Simulation summary

HfAu$_{2}$Zn in Fm$\bar{3}$m, #225 was studied in DFT-PBEsol, where its formation energy equals -0.46 eV/atom.